Within SevenNet-l3i5 (machine-learned potential), FeCo₂Pt (No. 123) is found to have a shear modulus (Hill average) of 104.4 GPa, a Young's modulus (Hill average) of 276.5 GPa, an elastic constant C11 of 403.9 GPa, an elastic constant C12 of 167.7 GPa, an elastic constant C13 of 225.6 GPa and an elastic constant C33 of 322.8 GPa.
La₂PtAu (No. 38) was studied in PET-MAD-S 1.6 (machine-learned potential), where its shear modulus (Hill average) equals 19.28 GPa, its Young's modulus (Hill average) equals 52.98 GPa, its Poisson's ratio (Hill average) equals 0.374, its longitudinal speed of sound in a polycrystal equals 3.009 km/s, its transverse speed of sound in a polycrystal equals 1.350 km/s and its elastic Debye temperature equals 152.5 K.
HfNbAs (No. 129) was studied in PET-OMAD-S (machine-learned potential) (remark: doubtful: the cell is unstable against strain in DFT), where its shear modulus (Hill average) equals 39.39 GPa, its Young's modulus (Hill average) equals 109.0 GPa, its elastic constant C11 equals 187.8 GPa, its elastic constant C12 equals 182.5 GPa, its elastic constant C13 equals 89.80 GPa and its elastic constant C33 equals 308.3 GPa.
Within PET-OMAD-S (machine-learned potential), MgLu₂TiO₆ (No. 148) is found to have a shear modulus (Hill average) of 64.84 GPa, a Young's modulus (Hill average) of 166.5 GPa, an elastic constant C11 of 233.5 GPa, an elastic constant C12 of 108.3 GPa, an elastic constant C13 of 68.50 GPa and an elastic constant C33 of 207.4 GPa.
MgHg₂Zn₃S₆ (No. 156) was studied in PET-OMAD-S+D3(BJ) (machine-learned potential), where its shear modulus (Hill average) equals 20.71 GPa, its Young's modulus (Hill average) equals 56.56 GPa, its elastic constant C11 equals 95.74 GPa, its elastic constant C12 equals 56.86 GPa, its elastic constant C13 equals 50.30 GPa and its elastic constant C33 equals 127.2 GPa.
Within PET-OMAD-S (machine-learned potential), Li2BeS2 (Ibam) is found to have a shear modulus (Hill average) of 25.38 GPa, a Young's modulus (Hill average) of 64.34 GPa, a highest zone-centre vibration of the computed cell of 605.1 cm⁻¹, a Poisson's ratio (Hill average) of 0.268, a longitudinal speed of sound in a polycrystal of 6.309 km/s and a transverse speed of sound in a polycrystal of 3.554 km/s.
Ta₃Pd (No. 65) was studied in PET-OMat-S (machine-learned potential), where its shear modulus (Hill average) equals 58.46 GPa, its Young's modulus (Hill average) equals 159.3 GPa, its Poisson's ratio (Hill average) equals 0.362, its longitudinal speed of sound in a polycrystal equals 4.178 km/s, its transverse speed of sound in a polycrystal equals 1.942 km/s and its elastic Debye temperature equals 251.3 K.
Within PET-OMat-S (machine-learned potential), Cs2ZnGeTe4 (I-42m) is found to have a shear modulus (Hill average) of 7.71 GPa, a Young's modulus (Hill average) of 19.82 GPa, an elastic constant C11 of 25.23 GPa, an elastic constant C12 of 10.78 GPa, an elastic constant C13 of 4.70 GPa and an elastic constant C33 of 51.76 GPa.